DFT-r2SCAN run on Ta substituting for Si at the coincidence interface of Si-terminated CoSi2(111) with Ta-terminated WC-type TaN(0001), one solute atom per 0.86 nm², with TaN strained -2.2% and -2.2% to fit a 7:12 surface-cell match at 10.9° rotation (remark: not checked against measurements; an idealized interface, with no sites tried inside the TaN; the conductor would break within itself first) finished: surface segregation energy from a substitutional site in bulk CoSi2 to the TaN fracture surface (negative if favorable) = 2.88 eV
r²SCAN+rVV10 run on substitutional Mn at the Co site of the coincident-site heterointerface between Si-terminated CoSi2(111) and a two-layer graphene stack, 1.10 nm² per solute atom, 3:7 coincidence of surface unit cells, 10.9° in-plane rotation, strain in graphene of 0.1% and 0.1% (remark: not checked against measurements; an idealized interface, with no sites tried inside the graphene) finished: free surface segregation energy, bulk CoSi2 substitutional site → CoSi2 fracture surface (negative when surface-bound) = -0.46 eV
DFT-r2SCAN run on Cu_Co at the Si-terminated CoSi2(111)/Ru(0001) coincidence interface, 0.86 nm² of interface per solute atom, supercell with 7:13 surface cells, rotation angle 5.2°, in-plane strains in Ru of 2% and 2% (remark: not checked against measurements; an idealized interface, with no sites tried inside the Ru; the conductor would break within itself first) finished: ΔE_seg (substitutional in bulk CoSi2 → Ru fracture surface, negative means binding) = 0.94 eV